When an isolated slab with 8 metal-atom layers built from bulk P42/nmc HfO$_2$ in the (100) orientation (planes indexed in a 3.6 Å × 3.6 Å × 5.2 Å cell, no surface passivation, after in-plane cell relaxation, using pre-relaxation areas) is calculated with PBEsol on r2SCAN+rVV10 geometries (remark: not checked against measurements; the film left that phase as it relaxed, and what it became depends on the search), the surface excess energy per unit area relative to the parent crystal, averaged over both sides is 0.752 J/m2, the relative energy ΔE referenced to monoclinic P21/c bulk is 350.6 meV per cation and the magnitude of the vacuum potential step across the slab is 0.00 eV.